Calculated properties

crystal  space group  theory  result
Ge1 O6 Pt1 Sr1  #163  DFT-r2SCAN  max. atomic-sphere spin moment m_s 0.51 Bohr magnetons
Cu1 Sb2 Y1  #129  DFT-r2SCAN  ⟨q_Bader⟩(Y) 1.68 e; ⟨q_Bader⟩(Cu) -0.10 e; ⟨q_Bader⟩(Sb) -0.79 e
Ba1 Zn2  #74  DFT-r2SCAN  E_form -0.20 eV per atom
Au2 Bi3 Pd4  #12  DFT-r2SCAN  mean Bader basin volume V_Bader of Pd 17.9 Å3; mean Bader basin volume V_Bader of Au 22.0 Å3; mean Bader basin volume V_Bader of Bi 22.2 Å3